Sb2SiTe4 (R-3m); vdW-DF3-opt2; ρ: 6.15 g/cm³; ΔE vs. competing phases: 69 meV per atom
MgCd2ZnTe4 (I-4); r²SCAN+rVV10; atomic volume: 32.5 A^3/atom
GaSi2O6 (P-1); DD-RSH-CAM with spin-orbit coupling; theoretical DD-RSH-CAM Eg(min. direct) − Eg(fundamental): 0.00 eV
Hf4GaC3 (P63/mmc); r²SCAN with the coupling to phonons; Sommerfeld constant γ from r2SCAN: 3.66 mJ/(mol K²)
Ta2NbO7F (Cmmm); r2SCAN; shear modulus: 124 GPa; Young modulus: 320 GPa
NbMoB (Cmcm); r2SCAN; root-mean-square Fermi speed ⟨v_F²⟩^(1/2): 5.19 10⁵ m/s; plasma energy along the a direction: 4.56 eV; ωp (E ∥ b): 4.37 eV; ωp,c: 4.64 eV
CaMg5Sb4 (P-3m1); r²SCAN's bands fitted to HSE06's (with spin-orbit coupling); Eg used (HSE06+SOC): 0.67 eV
Ti3Co4Ga (R-3m); r2SCAN; max. atomic moment: 1.29 Bohr magnetons; μ_0M_s: 0.34 T; absolute DOS spin polarization at EF: 100 %; energy of the lowest non-ferromagnetic order relative to the ferromagnetic state: 67 meV per magnetic atom
Ir2Si3 (10-10) (P63/mmc); r2SCAN; surface energy per unit area: 1.43 J/m²
AuTl8 (301) (I4/mmm); r2SCAN; electron work function: 3.58 eV
NbWNi6 (P4/mmm); G0W0@r²SCAN; τe at 2 eV (G₀W₀): 5.8 fs; single-shot GW inelastic MFP of excited electrons at 2 eV: 1.6 nm; single-shot GW inelastic MFP of excited electrons at 5 eV: 1.1 nm; τh at 2 eV (G₀W₀): 5.6 fs; G0W0 hole inelastic mean free path at 2 eV: 1.0 nm
TiSe5 (Cmcm); r²SCAN+rVV10; atomic volume: 24.4 A^3/atom
SrRuB (P4/nmm); r²SCAN with the coupling to phonons; electronic heat capacity coefficient calculated with r2SCAN, after any correction for spin-orbit interaction: 5.33 mJ/(mol K²)
As16S17 (111) (P1); r²SCAN+rVV10; surface energy per unit area: 0.17 J/m²
Pd7Te (Fm-3m), (111) surface; r²SCAN+rVV10; surface energy per unit area: 1.48 J/m²
Mg2InSbN4 (Pmn21); HSE06; theoretical smallest direct gap: 2.24 eV